Simulation summary

LaInO3 (P63/mmc, hexagonal) was studied in r2SCAN meta-GGA, where its cell parameter a equals 3.837 angstrom, its cell length c equals 12.32 angstrom, its calculated density equals 6.382 g/cm³, its ⟨d_NN⟩ equals 2.173 angstrom, its minimum first-shell distance around La equals 2.433 angstrom and its longest La–neighbour distance in the first coordination sphere equals 2.433 angstrom.